Computed values

transition-state theory on r²SCAN+rVV10 run on hydroxylated anatase TiO2(001), with 4.7 terminal OH per nm², etch step HCl(g) → Cl (on 1 Ti) + H (on 1 O) (HCl splitting its H-Cl bond, starting over Ti and O), 1.28 nm² cell (remark: not checked against measurements) finished: log10 of the rate per vacant site in s⁻¹ for barrier crossing from the gas phase, 1 Torr and 25 °C = 4.8, log10 of the rate per vacant site in s⁻¹ for barrier crossing from the gas phase, 1 Torr and 250 °C = 4.0, log10 of the rate per vacant site in s⁻¹ for barrier crossing from the gas phase, 1 Torr and 600 °C = 3.7, common logarithm of the elementary-step rate constant in s⁻¹ at 25 °C, referenced to the adsorbed state = 9.9, common logarithm of the elementary-step rate constant in s⁻¹ at 250 °C, referenced to the adsorbed state = 10.8, common logarithm of the elementary-step rate constant in s⁻¹ at 600 °C, referenced to the adsorbed state = 11.3
transition-state theory on rev-vdW-DF2//r²SCAN+rVV10 run on H-covered Si(001)-2×1, strained by −1.5% in its plane, reaction Si2H6(g) + H* → SiH3* + SiH4(g) (exchange with a surface group; the molecule's Si atom gives one of its own H atoms to the leaving group, and takes the surface's) at a surface Si atom, 2.29 nm² cell (remark: not checked against measurements) finished: log₁₀ of the rate of crossing the barrier from the gas, per free site, in s⁻¹, at p = 1 Torr and T = 400 °C = -8.5, log₁₀ of the rate of crossing the barrier from the gas, per free site, in s⁻¹, at p = 1 Torr and T = 600 °C = -5.9, log₁₀ of the rate of crossing the barrier from the gas, per free site, in s⁻¹, at p = 1 Torr and T = 800 °C = -4.3, log₁₀ of the rate of crossing the barrier from the gas, per free site, in s⁻¹, at p = 1 Torr and T = 1000 °C = -3.1, log k (base 10, s⁻¹) referenced to the adsorbed state, T = 400 °C = -0.1, log k (base 10, s⁻¹) referenced to the adsorbed state, T = 600 °C = 2.8
transition-state theory on HSE06-D3(BJ)//r²SCAN+rVV10 with a CCSD(T) cluster correction run on α-cristobalite SiO2(101) with 4.9 single silanols per nm², reaction O-SiHMe2* + H → O-SiHMe(CH2)* + H2 (hydrogen abstraction by a radical; following O-H* + SiH2Me2 → O-SiHMe2* + H2; the grafted Si is bonded to one O of the surface), 1.63 nm² cell (remark: not checked against measurements) finished: base-10 logarithm of the forward reaction rate (s⁻¹ per vacant site) for the gaseous reactant at 1 Torr and 100 °C = -0.2, base-10 logarithm of the forward reaction rate (s⁻¹ per vacant site) for the gaseous reactant at 1 Torr and 200 °C = 1.0, base-10 logarithm of the forward reaction rate (s⁻¹ per vacant site) for the gaseous reactant at 1 Torr and 300 °C = 1.8, base-10 logarithm of the forward reaction rate (s⁻¹ per vacant site) for the gaseous reactant at 1 Torr and 400 °C = 2.4
transition-state theory on RPBE//r²SCAN+rVV10 run on otherwise hydrogen-covered germanium (001)-(2×1) surface, reaction Ge2H6(g) → Ge2H5* + H* (dissociative adsorption) at the two atoms of one dimer (bare Ge and bare Ge), 2.56 nm² cell (remark: r2SCAN+rVV10 missed its lab check on barriers) finished: log₁₀ of the rate of crossing the barrier from the gas, per free site, in s⁻¹, at p = 1 Torr and T = 300 °C = -4.5, log₁₀ of the rate of crossing the barrier from the gas, per free site, in s⁻¹, at p = 1 Torr and T = 400 °C = -3.6, log₁₀ of the rate of crossing the barrier from the gas, per free site, in s⁻¹, at p = 1 Torr and T = 500 °C = -2.9
transition-state theory on r²SCAN+rVV10 run on otherwise hydrogen-terminated 4H-SiC(0001) surface with steps one bilayer high, reaction H(g) + F* → HF(g) (abstraction by a radical) at a surface C atom at a step's edge, a neighbouring C bears H, 2.62 nm² cell (remark: this method missed its lab check on barriers; a barrierless path may exist) finished: log₁₀ of the rate of crossing the barrier from the gas, per free site, in s⁻¹, at p = 1 Torr and T = 1100 °C = 4.0, log₁₀ of the rate of crossing the barrier from the gas, per free site, in s⁻¹, at p = 1 Torr and T = 1350 °C = 4.3, log₁₀ of the rate of crossing the barrier from the gas, per free site, in s⁻¹, at p = 1 Torr and T = 1600 °C = 4.5
transition-state theory on RPBE//r²SCAN+rVV10 run on otherwise H-covered GaN(0001), reaction GaH(g) + NH2* → NH(GaH2)* (insertion in a surface bond) at a surface Ga atom, H on three top atoms in four, a neighbouring Ga bears H, 1.05 nm² cell (remark: not checked against measurements; the surface rearranged as it relaxed) finished: log₁₀ of the rate of crossing the barrier from the gas, per free site, in s⁻¹, at p = 1 Torr and T = 900 °C = 0.8, log₁₀ of the rate of crossing the barrier from the gas, per free site, in s⁻¹, at p = 1 Torr and T = 1100 °C = 1.1, log k (base 10, s⁻¹) referenced to the adsorbed state, T = 700 °C = 0.6, log k (base 10, s⁻¹) referenced to the adsorbed state, T = 900 °C = 2.8, log k (base 10, s⁻¹) referenced to the adsorbed state, T = 1100 °C = 4.4
transition-state theory on HSE06-D3(BJ)//r²SCAN+rVV10 run on Si0.5Ge0.5(100)-(2×1) surface, each dimer atom capped by one H, etch step (*Si)2(*SiH)GeF + HF(g) → (*Si)2GeF2 + *SiH2 (HF breaking the Ge-Si dimer bond), at a site where one Ge atom starts bonded to F at 1.76, Si at 2.40, Si at 2.41, Si at 2.45 Å, 1.22 nm² cell (remark: r2SCAN+rVV10 missed its lab check on barriers; one random arrangement of the alloy) finished: log10 of the rate per vacant site in s⁻¹ for barrier crossing from the gas phase, 1 Torr and 25 °C = -16.8, log10 of the rate per vacant site in s⁻¹ for barrier crossing from the gas phase, 1 Torr and 250 °C = -8.2, log10 of the rate per vacant site in s⁻¹ for barrier crossing from the gas phase, 1 Torr and 600 °C = -3.6, common logarithm of the elementary-step rate constant in s⁻¹ at 25 °C, referenced to the adsorbed state = -13.2, common logarithm of the elementary-step rate constant in s⁻¹ at 250 °C, referenced to the adsorbed state = -2.1, common logarithm of the elementary-step rate constant in s⁻¹ at 600 °C, referenced to the adsorbed state = 3.8
transition-state theory on HSE06-D3(BJ)//r²SCAN+rVV10 run on amorphous Si3N4 with NH2 and NH surface densities of 4.3 and 4.3 nm⁻², etch step (*N)3Si(NH2) + HF(g) → (*N)3SiF + NH3(g) (HF replacing NH2), at the Si that starts bonded to N at 1.73, N at 1.73, N at 1.79 and N at 1.79 Å, whose 1.73 Å bond breaks, 1.16 nm² cell (remark: r2SCAN+rVV10 missed its lab check on barriers; its edge-sharing tetrahedra may be unusually reactive; one patch of a glass that a learned potential made; one site of one small amorphous model; the surface is metastable, as it has a lower form) finished: base-10 logarithm of the reaction rate in s⁻¹ per unoccupied site, starting from the gaseous reactant at 1 Torr and 250 °C = -0.4, base-10 logarithm of the reaction rate in s⁻¹ per unoccupied site, starting from the gaseous reactant at 1 Torr and 600 °C = 0.7, decadic logarithm of the barrier-crossing rate constant in s⁻¹ from the adsorbed state at 25 °C = -7.8, decadic logarithm of the barrier-crossing rate constant in s⁻¹ from the adsorbed state at 250 °C = 0.9, decadic logarithm of the barrier-crossing rate constant in s⁻¹ from the adsorbed state at 600 °C = 5.4